compound  symmetry  case  functional  remark  result
alpha-quartz SiO2  -  Zr–As complex (Zr_Si–As_Si), charge 0, spin 1/2, about C1 symmetry, nucleus: O with 2 Si at 1.62 to 1.63 Å, 4.22 Å from the atom with the most spin  PBEsol on HSE06 geometries  this charge is never the stable one  isotropic part of the ¹⁷O hyperfine tensor -3.56 MHz; uniaxial hyperfine constant b of the oxygen-17 nucleus (A∥ = a + 2b) -3.36 MHz; C_Q(¹⁷O) -4.82 MHz; site spin magnetisation (Voronoi-cell integration) 0.019 electrons
wurtzite ZnO:Si with 4.17% cation-site substitution and 4.17% of cation sites vacant for charge compensation  -  0 GPa, one Zn44Si2O48 quasirandom supercell, lowest of the unconstrained ferroelectric switching paths found, 48 formula units  r2SCAN meta-GGA  not checked against measurements  ferroelectric switching barrier 36.2 meV per formula unit
aqueous oxidation of the Si-H bond of SiH2(CH3)-H (a cluster model of hydrogen-rich SiC or SiCO) by H2O2  -  extra explicit H2O: 3, etchant: 1 mol/L, mechanism: one-step oxidation  r2SCAN-D4/SMD//B3LYP-D4  this method missed its lab check  G_rel of the reactant complex (RC) at 25 °C, with the infinitely separated reactants set to zero 27.1 kJ/mol; Gibbs energy at 25 °C of the activated complex (forming Si···O and H···O, breaking Si···H and O···O) minus that of the isolated reactants 104.9 kJ/mol; free energy of the product complex with respect to the isolated reactants at 25 °C -404.9 kJ/mol
CH4 adsorbed on bare WC(0001), ending in W  -  coverage 1.14 per nm², intact  r2SCAN+rVV10  this method missed its lab check  binding energy to the surface (negative if bound) -0.16 eV
amorphous InGaZnO4 with a low mass density of 4.75 g cm⁻³  -  O atom (neighbours Ga at 1.88 Å (which has 4 O), In at 2.04 Å (4 O), In at 2.19 Å (4 O); 3.09 Å from the defect) at an O vacancy (charge +2; the missing O was bonded to 1 In, 1 Ga and 1 Zn; nearest metals In at 2.4 Å, Zn at 2.5 Å, Ga at 3.0 Å, Ga at 3.4 Å and Zn at 3.8 Å)  LAK with a full core hole on r2SCAN geometries  such values missed their lab check; a learned potential made the glass; includes a lasting rearrangement of the glass  oxygen K-edge absorption threshold shift ΔE relative to the same atom in the absence of the defect -1.06 eV; ΔE_centroid (O K-edge XAS, relative to the same atom without the defect) 0.01 eV
the reaction CH3CH2I* → CH3CHI* + H* on Ir(111) precovered with 3.1 acac per nm²  -  1.61 nm² cell, acac: acetylacetonate  rev-vdW-DF2  this method missed its lab check on clean surfaces' barriers; the layer has a lower arrangement that the search missed; the layer rearranges into a higher form than its reference, and a lower one may exist; the search may have missed a lower arrangement of the layer  reaction barrier measured from the adsorbed reactant 2.03 eV; energy of the activated complex relative to the reactant in the gas phase 1.65 eV
Ge(111), with one H on each top Ge atom  -  gain peak (mostly the symmetric C-H stretch of CH3 bonded to Si) in the infrared difference spectrum (after less before, reacting groups only, field normal to the surface, 20 cm-1 line width) of the step Ge-H* + SiMe3(NMe2) → Ge-SiMe3* + HNMe2, 1.2 nm² cell  r2SCAN+rVV10  the product may have lower forms  ω_harm 3005 cm⁻¹
Al2O3 on (0001) Al0.25Ga0.75N  -  O atom (bonded to 3 Al at 1.73 to 1.94 Å; 1.9 Å from the defect's centre; 4.2 Å into the amorphous Al2O3 from the interface at the Ga face (0001) of Al0.25Ga0.75N) at an O vacancy (charge 0; 2.7 Å into the amorphous Al2O3 from the interface at the Ga face (0001) of Al0.25Ga0.75N) in a stack  HSE06 ΔSCF  atoms' shifts narrowly missed their lab check; one small model of the interface; the glass has partly ordered; atoms move off their sites  O 1s chemical shift relative to the same atom in the absence of the defect 0.77 eV
polar orthorhombic HfO2 (space group 29) with cation-site Sc at 6.25% and compensating O vacancies on 1.56% of the O sublattice  -  (111) film with ε_xx = ε_yy = -2% in the film plane, one Hf30Sc2O63 SQS supercell, homogeneous reversal via space group Pbcm, O atoms traversing the cation planes  HSE06 on r2SCAN+rVV10 geometries  not checked against measurements  ferroelectric switching barrier 173.5 meV per formula unit
Pd-doped Ta(110) (one substitutional dopant, site 4.6 Å below the surface)  -  -  rev-vdW-DF2  -  Pd height above the topmost atoms of the clean surface -4.60 Å; distance of Pd from the ideal lattice position 0.02 Å; Pd–Ta nearest-neighbour distance 2.86 Å; q_Bader(Pd) -1.19 e; largest atomic displacement in the host lattice 0.05 Å
clean (-111) face of ZrO2 in the monoclinic phase  -  O atom (bonded to Mo) of intact adsorbed MoOCl4, adsorbed at an areal density of 0.75/nm²  r2SCAN+rVV10  partly dissociated, with a bond stretched by over 18%  bonded O–Mo distance 1.66 Å; Δz above the uppermost heavy atom of the adsorbate-free surface 2.0 Å
BeO  P63mc, no. 186  wurtzite phase, under pure shear stress on the (0001) plane in the [1-100] direction  r2SCAN meta-GGA  -  relative volume change at 21% shear strain 0.1 %; relative volume change at 24.5% shear strain 0.0 %; relative volume change at 28% shear strain -0.1 %; relative volume change at 31.5% shear strain -0.5 %